Si (Fd-3m) with N on 1.85% of the Si sites (9.2×10²⁰ cm⁻³), periodic array of neutral dopants, at the undoped r2SCAN lattice, site symmetry 3m, no spin-orbit coupling by HSE06 on r²SCAN geometries (remark: not checked against measurements; another form is close in energy, and other methods may prefer it) => shift on doping of the lowest level into which the valence band edge splits (minority spin) -0.049 eV, spectral weight of the lowest level into which the valence band edge splits (minority spin) 61 %, shift on doping of the second-lowest level into which the valence band edge splits (minority spin) 0.017 eV, spectral weight of the second-lowest level into which the valence band edge splits (minority spin) 28 %
2H-MoS2 (P63/mmc) with V on 12.5% of the Mo sites (2.3×10²¹ cm⁻³), bulk layered crystal, periodic array of neutral dopants, at the undoped r2SCAN+rVV10 lattice, no spin-orbit coupling by r²SCAN on r²SCAN+rVV10 geometries (remark: not checked against measurements) => shift on doping of the lowest level into which the valence band edge splits -0.776 eV, spectral weight of the lowest level into which the valence band edge splits 8 %, shift on doping of the second-lowest level into which the valence band edge splits 0.250 eV, spectral weight of the second-lowest level into which the valence band edge splits 91 %
Cd-doped GaN (P63mc, 6.25% of Ga sites substituted, 2.7×10²¹ cm⁻³), periodic neutral impurities, r2SCAN lattice of the undoped host, spin-orbit coupling neglected by LAK on r²SCAN geometries (remark: not checked against measurements; its carriers are neither clearly free nor bound; the valence band edge is ill-defined) => shift on doping of the lowest level into which the valence band edge splits (minority spin) -0.171 eV, spectral weight of the lowest level into which the valence band edge splits (minority spin) 56 %, shift on doping of the second-lowest level into which the valence band edge splits (minority spin) 0.643 eV, spectral weight of the second-lowest level into which the valence band edge splits (minority spin) 37 %
Fd-3m Si_(1−x)In_x with x = 1.85% (9.2×10²⁰ substitutional In atoms per cm³), periodic neutral impurities, r2SCAN lattice of the undoped host, spin-orbit coupling neglected by LAK on r²SCAN geometries (remark: not checked against measurements; its carriers are neither clearly free nor bound; the valence band edge is ill-defined) => shift on doping of the lowest level into which the valence band edge splits -0.445 eV, spectral weight of the lowest level into which the valence band edge splits 30 %, shift on doping of the second-lowest level into which the valence band edge splits 0.335 eV, spectral weight of the second-lowest level into which the valence band edge splits 68 %
cubic SiC (3C, F-43m) with 3.7% of the silicon atoms replaced by nitrogen (1.8×10²¹ cm⁻³), neutral impurities periodically arranged on sites of 3m symmetry, undoped crystal's r2SCAN cell dimensions, no spin-orbit interaction by LAK on r²SCAN geometries (remark: not checked against measurements; the valence band edge is ill-defined) => shift on doping of the lowest level into which the valence band edge splits (minority spin) -0.398 eV, spectral weight of the lowest level into which the valence band edge splits (minority spin) 14 %, shift on doping of the second-lowest level into which the valence band edge splits (minority spin) -0.008 eV, spectral weight of the second-lowest level into which the valence band edge splits (minority spin) 64 %, shift on doping of the third-lowest level into which the valence band edge splits (minority spin) 0.726 eV, spectral weight of the third-lowest level into which the valence band edge splits (minority spin) 17 %
SnO2 (P42/mnm) with S on 3.12% of the O sites (1.7×10²¹ cm⁻³), periodic array of neutral dopants, at the undoped r2SCAN lattice, site symmetry m, no spin-orbit coupling by HSE06 on r²SCAN geometries (remark: not checked against measurements; another form is close in energy, and other methods may prefer it) => shift on doping of the lowest level into which the valence band edge splits -0.149 eV, spectral weight of the lowest level into which the valence band edge splits 76 %, shift on doping of the second-lowest level into which the valence band edge splits 0.630 eV, spectral weight of the second-lowest level into which the valence band edge splits 14 %
InGaZnO4 (R3m) with B on 25% of the Ga sites (3.1×10²¹ cm⁻³), crystal with Ga and Zn in separate layers, periodic array of neutral dopants, at the undoped r2SCAN lattice, site symmetry 3m, no spin-orbit coupling by LAK on r²SCAN geometries (remark: not checked against measurements; the valence band edge is ill-defined) => shift on doping of the lowest level into which the valence band edge splits -0.266 eV, spectral weight of the lowest level into which the valence band edge splits 20 %, shift on doping of the second-lowest level into which the valence band edge splits 0.278 eV, spectral weight of the second-lowest level into which the valence band edge splits 45 %
4H-SiC (P63mc) with In on 2.78% of the Si sites (1.3×10²¹ cm⁻³), periodic array of neutral dopants, site beside 4 C (hexagonal), at the undoped r2SCAN lattice, site symmetry 3m, no spin-orbit coupling by HSE06 on r²SCAN geometries (remark: not checked against measurements; another form is close in energy, and other methods may prefer it; its carriers are neither clearly free nor bound; the valence band edge is ill-defined) => shift on doping of the lowest level into which the valence band edge splits (minority spin) -0.193 eV, spectral weight of the lowest level into which the valence band edge splits (minority spin) 63 %, shift on doping of the second-lowest level into which the valence band edge splits (minority spin) 0.670 eV, spectral weight of the second-lowest level into which the valence band edge splits (minority spin) 33 %
P63mc 4H-SiC with 2.08% Bi occupancy of the C sublattice (1.0×10²¹ cm⁻³), periodic supercell, dopant charge state q = 0, h site next to 4 Si, undoped r2SCAN cell parameters, site point group 3m, SOC not included by TASK on r²SCAN geometries (remark: not checked against measurements; another form is close in energy, and other methods may prefer it; its carriers are neither clearly free nor bound; the valence band edge is ill-defined) => shift on doping of the lowest level into which the valence band edge splits -0.304 eV, spectral weight of the lowest level into which the valence band edge splits 50 %, shift on doping of the second-lowest level into which the valence band edge splits 0.458 eV, spectral weight of the second-lowest level into which the valence band edge splits 44 %
SiGe (F-43m) with Tl on 1.56% of the Ge sites (3.7×10²⁰ cm⁻³), ordered alloy, periodic array of neutral dopants, at the undoped r2SCAN lattice, no spin-orbit coupling by r²SCAN (remark: not checked against measurements) => shift on doping of the lowest level into which the valence band edge splits -0.442 eV, spectral weight of the lowest level into which the valence band edge splits 15 %, shift on doping of the second-lowest level into which the valence band edge splits 0.132 eV, spectral weight of the second-lowest level into which the valence band edge splits 84 %
GaN (P63mc) with Zn on 6.25% of the Ga sites (2.7×10²¹ cm⁻³), periodic array of neutral dopants, at the undoped r2SCAN lattice, no spin-orbit coupling by r²SCAN (remark: not checked against measurements) => shift on doping of the lowest level into which the valence band edge splits (minority spin) -0.258 eV, spectral weight of the lowest level into which the valence band edge splits (minority spin) 30 %, shift on doping of the second-lowest level into which the valence band edge splits (minority spin) 0.337 eV, spectral weight of the second-lowest level into which the valence band edge splits (minority spin) 67 %
3C-SiC (F-43m) with In on 1.56% of the C sites (7.6×10²⁰ cm⁻³), periodic array of neutral dopants, at the undoped r2SCAN lattice, no spin-orbit coupling by r²SCAN (remark: not checked against measurements) => shift on doping of the lowest level into which the valence band edge splits (majority spin) -0.117 eV, spectral weight of the lowest level into which the valence band edge splits (majority spin) 87 %, shift on doping of the second-lowest level into which the valence band edge splits (majority spin) 1.521 eV, spectral weight of the second-lowest level into which the valence band edge splits (majority spin) 8 %